At the r²SCAN+rVV10 level, a surface Hf atom (bonded to 7 O; 2.0 Å below the adsorbate-free surface's top heavy atom) beside intact adsorbed Hf(NMe2)4 on hydroxylated (-111) surface of monoclinic HfO2 (2.3 terminal OH/nm², 2.3 bridging OH/nm², 2.3 H2O/nm²) (surface concentration Γ = 0.76 nm⁻²) (remark: at best metastable, as a reacted form is lower; a bond of the surface opens) shows a shortest Hf–O bond of 2.04 angstrom and a longest Hf–O bond of 2.31 angstrom.